Computed values

Task: estimate the r²SCAN result for NaNbN2 (R-3m) (-1% uniaxial strain along [1-100]).
Answer: energy relative to the unstrained cell 1.571 meV/atom and uniaxial stress, positive in tension -4.084 GPa

Q: What does GGA-PBEsol give for RuWCN (Pmm2, #25)?
A: The density of states within about 0.2 eV of the Fermi level is 0.726 states/eV per atom, the mean Fermi velocity is 3.218 10⁵ m/s, the spin polarisation near the Fermi level is 1.97 % and the largest spin moment on one atom is 0.251 μB.

Task: estimate the r²SCAN result for praseodymium nickel antimonide (PrNi2Sb2) (I4/mmm, #139) (remark: not the ground state; doubtful: it includes the strain energy of another functional's geometry).
Answer: formation energy -0.68 eV/atom

Q: What does GGA-PBEsol give for Ga8P5As2Sb (R3m, #160)?
A: The lattice constant a is 3.942 Å, the lattice constant c is 77.45 Å, the density is 4.704 g/cm³ and the mean distance to the nearest neighbour is 2.382 Å.

Task: estimate the PET-OMAD-S (machine-learned potential) result for CSi7 (P-43m).
Answer: formation energy 0.14 eV/atom

Q: What does SevenNet-0 (machine-learned potential) give for Au2In6Bi (P-3m1)?
A: The volume is 27.9 Å³/atom.

Q: What does AM05 give for hafnium titanium vanadium nitride (HfTiVN3) (P3m1, #156) (-0.8% biaxial strain in the (10-10) plane)?
A: The volume is 9.7 Å³/atom.

Q: What does MACE-MPA-0 (machine-learned potential) give for GaAlS3 (Cm)?
A: The bulk modulus is 73 GPa.

Task: estimate the GFN1-xTB (tight binding) result for CuAu-ordered Ga2AsP (-4.5% biaxial strain in the (001) plane).
Answer: energy relative to the unstrained cell 32.22 meV/atom and mean in-plane stress, positive in tension -5.250 GPa

Q: What does GGA-PBEsol give for Ta5VC6 (C2/m)?
A: The formation energy is -0.63 eV/atom.

Q: What does GGA-PBEsol give for the Ce-Pd-Ga compound CePdGa6 (P4/mmm, #123) (-1% biaxial strain in the (100) plane)?
A: The energy relative to the unstrained cell is 1.563 meV/atom and the mean in-plane stress, positive in tension is -1.380 GPa.

Q: What does LDA+U give for LaCoO2Se (Pmm2, #25)?
A: The calculated band gap is 0.00 eV.